First-principles data

| formula | symmetry | system | theory | remark | formation energy [eV] |
|---|---|---|---|---|---|
| SrAg₆As₂ | P4/mmm, no. 123 | neutral As vacancy defect, vs. pure elements, 36 atoms/cell | r2SCAN+SOC | doubtful: it includes the strain energy of another functional's geometry | 0.78 |
| 6H-ZnS | - | neutral Zn vacancy defect (site 1 of 3), Zn-rich limit, 36-atom supercell | r2SCAN | - | 4.62 |
| Cu₅AlP | P4/mmm, no. 123 | neutral Cu vacancy defect (12-fold site), vs. pure elements, 28 atoms/cell | LDA | doubtful: it includes the strain energy of another functional's geometry | 0.90 |
| HfTiMoNi | P4mm, no. 99 | neutral Ti vacancy defect, vs. pure elements, 32 atoms/cell | HSE06 | doubtful: it includes the strain energy of another functional's geometry | 3.38 |
| In4Ga4SSe7 | P1 | neutral Ga vacancy (site 4 of 4), 32-atom cell, from the pure elements | rVV10 | doubtful: it relaxed to a cell whose proportions differ from the given one's by over 8% | 2.25 |
| RhCo₃ | P6₃/mmc, no. 194 | neutral C interstitial, Co-rich limit, 24-atom supercell | r2SCAN+rVV10 | - | 1.05 |
| La2Ru3RhGe4 | P-4m2 | neutral La vacancy, 30-atom cell, from the pure elements | HSE06 | doubtful: it includes the strain energy of another functional's geometry | 5.17 |
| Pt₄Pd₃Ni | C2/m, no. 12 | neutral Pt vacancy defect (next to 3 Ni, 5 Pd and 4 Pt), vs. pure elements, 32 atoms/cell | PET-OMat-S (machine-learned potential) | - | 1.24 |
| AgZn₄In | F4̄3m, no. 216 | neutral In-on-Zn antisite defect, vs. pure elements, 24 atoms/cell | PET-OMat-S (machine-learned potential) | - | 0.59 |
| Nb10Si7 | P-31m | neutral Nb interstitial, 34-atom cell, Nb-rich | PET-OMat-S (machine-learned potential) | - | 2.81 |
| Pt₄NiCu₁₁ | Fmmm, no. 69 | neutral Pt-on-Cu antisite defect (site 5 of 5), vs. pure elements, 32 atoms/cell | r2SCAN+SOC | doubtful: it includes the strain energy of another functional's geometry | 0.13 |
| Mo₃Se₃I | R3̄, no. 148 | neutral I-on-Mo antisite defect, vs. pure elements, 28 atoms/cell | HSE06 | doubtful: it includes the strain energy of another functional's geometry | 4.51 |